Computed values

With LAK on r2SCAN geometries, we obtain for an O atom (bonded to 3 In at 2.12 to 2.23 Å) in amorphous In-Zn-O with In:Zn = 2:1 (quenched sample no. 1, free of defects) (remark: such values missed their lab check; a learned potential made the glass) a quadrupole coupling C_Q of ¹⁷O of 3.62 MHz.
Calculations on an O atom (bonded to 1 In and 2 Ga; 2.58 Å from the defect) at an O vacancy (charge +2; the missing O was bonded to 2 Ga and 1 Zn; nearest metals Zn at 1.6 Å, Ga at 2.4 Å, Ga at 2.7 Å, Zn at 3.5 Å and Ga at 3.5 Å) in non-crystalline In–Ga–Zn oxide with [In]:[Ga]:[Zn] = 2:3:1 with LAK on r2SCAN geometries (remark: such values missed their lab check; a learned potential made the glass) yield a quadrupole coupling C_Q of ¹⁷O of 4.26 MHz.
With HSE06 on r2SCAN geometries, we obtain for an O atom (bonded to 2 In and 1 Zn; 3.49 Å from the defect) at an O vacancy (charge +2; the missing O was bonded to 1 In, 1 Ga and 2 Zn; nearest metals In at 2.4 Å, Zn at 2.4 Å, Ga at 2.6 Å, Zn at 3.0 Å and Zn at 3.2 Å) in amorphous InGaZnO4 (cooled at 270 K/ps) (remark: such values missed their lab check; a learned potential made the glass) a quadrupole coupling C_Q of ¹⁷O of 6.15 MHz.
Calculations on an O atom (bonded to 2 In and 1 Ga; 3.46 Å from the defect) at interstitial H (charge -1; as a hydroxyl; nearest metals Ga at 2.5 Å, Zn at 2.7 Å, In at 2.7 Å, Zn at 3.1 Å and In at 3.2 Å) in non-crystalline In–Ga–Zn oxide with [In]:[Ga]:[Zn] = 4:1:1 with DFT (r2SCAN) (remark: such values missed their lab check; a learned potential made the glass; it may ionize in a larger cell; metals trap two of the electrons, and in HSE06 such forms are almost never as stable as charge +1) yield a quadrupole coupling C_Q of ¹⁷O of -3.58 MHz and a field-gradient asymmetry η of 0.79.